Calculated properties

Calculations on an F atom (bonded to Si of the surface) of adsorbed atomic F on amorphous SiO$_{2}$ surface with Si-CH$_{3}$ species at an areal density of 4.1 nm⁻² (coverage 0.69 per nm²) with PBEsol ΔSCF on r2SCAN+rVV10 geometries (remark: not checked against measurements; one small patch, and a learned potential made the glass; at best metastable, as a reacted form is lower) yield a core-level F 1s binding-energy shift (relative to F bonded to H in gaseous HF) of -3.69 eV.

With r2SCAN ΔSCF on r2SCAN+rVV10 geometries, we obtain for an F atom (bonded to Hf of the surface; F-surface Hf 1.97 Å) of reacted NF3 (split into NO (with O from the slab, on O) and 3 × F (on Hf)) on hydroxylated monoclinic HfO2(001), with 7.6 bridging OH per nm² (coverage 0.95 per nm²) (remark: not checked against measurements; other products may be lower) a core-level F 1s binding-energy shift (relative to F bonded to N in gaseous NF3) of -6.20 eV, an initial-state part of the F 1s shift (relative to F bonded to N in gaseous NF3) of -4.40 eV and a final-state (screening) part of the F 1s shift (relative to F bonded to N in gaseous NF3) of -1.80 eV.